Formula  Space group  System  Functional  Remark  Calculated band-gap energy [eV]
Ac2BrH2P  P-3m1, trigonal  -  HSE06 hybrid DFT  -  2.29
In2AlSb3  C2221  -  DFT-LDA  doubtful: the gap is so narrow that the bands may be crossed or inverted  0.03
CdGeIn2O6  R-3, rhombohedral  on the lattice of CdIn2SiO6  HSE06 hybrid DFT  -  2.82
K2HfWO6 (potassium hafnium tungsten oxide)  Fm-3m, cubic  -  TPSSh  -  2.87
Cr2Ni3Pt3  Fmmm  -  rev-vdW-DF2  -  0.00
Au2SiTe4Zn  I-4, tetragonal  on the lattice of Ag2ZnSiTe4  HSE06 hybrid DFT  -  0.51
CdSe2Te2Zn3  Amm2, orthorhombic  -  DD-r²SCANH+SOC  -  1.69
CaCo2SiP  I4mm  -  DFT-LDA  -  0.00